* HfZrO₄ (No. 7), pair made of Hf-site Si and an O monovacancy, C1-symmetry defect of charge -1 at a 3-fold coordinated oxygen site, polar orthorhombic structure with alternating (001) layers of hafnium and zirconium: RPBE at r2SCAN's lattice mean distance from Si to 2 O neighbours (for the defect's Si) 1.743 Å